Calculated properties

## ullmannite-type BiIrS, (210)-oriented surface, outermost layer Ir, subsurface Bi₂S₂, from the bulk band edges
r²SCAN results
ionization potential (IP): 4.84 eV

## tetragonal Cd₂Hg₂MgTe₅ [I-4m2], (001)-oriented surface, outermost layer half a layer of Hg, subsurface Te and Cd, from the bulk band edges
r2SCAN+rVV10 results
ionization potential (IP): 5.18 eV

## triclinic Nd₄O₇Pd [P-1], (3-10)-oriented surface, outermost layer O, subsurface Nd₃O₅ (out of Nd₆Pd₂O₁₀), Nd and O, from the bulk band edges
r²SCAN results
remark: 4f levels left out
ionization potential (IP): 4.48 eV

## monoclinic C₈H₁₀BaN₂O₇ [C2/c], (11-1)-oriented surface, outermost layer H₂O (out of CH₄O₂N), subsurface CH, C (out of CO), O (out of CO), H, BaCO, CH₂ON (out of CH₄O₂N) and CON, from the bulk band edges
HSE06 results
ionization potential (IP): 6.86 eV